First-principles data

formula  system  method  remark  result
OH/H-terminated Ge(100)-(2×1) (one of each per dimer, all OH on the same side of the dimer row)  Hf atom (in Cl3Hf; bonded to 3 Cl, and to 2 O of the surface) of the adsorbed product of the step O-H* + HfCl4 → O-HfCl3* + HCl, θ = 0.78 nm⁻²  r2SCAN ΔSCF on r2SCAN+rVV10 geometries  not checked against measurements; the product may have lower forms; less sure for a transition metal in a compound  initial-state part of the Hf 4f7/2 shift (relative to Hf bonded to 4 Cl in gaseous HfCl4) -1.33 eV
OH/H-terminated Si(100)-(2×1) (one of each per dimer, all OH on the same side of the dimer row)  Hf atom (in C9H24HfN3; bonded to 3 N, and to O of the surface) of the adsorbed product of the step O-H* + Hf(NEtMe)4 → O-Hf(NEtMe)3* + HNEtMe, θ = 0.85 nm⁻²  r2SCAN ΔSCF on r2SCAN+rVV10 geometries  not checked against measurements; the product may have lower forms; less sure for a transition metal in a compound  initial-state part of the Hf 4f7/2 shift (relative to Hf bonded to 4 N in gaseous Hf(NEtMe)4) 0.90 eV